rev-vdW-DF2 predicts that F$_{8}$InNa$_{2}$Ni in P2/m has an average nearest-neighbor distance at the 6-coordinate Na site of 2.264 Å. r2SCAN+D3(BJ) predicts that CFN in I4mm (at 4 GPa) has a lowest zone-centre optic mode frequency (negative when imaginary) of 220.6 cm-1.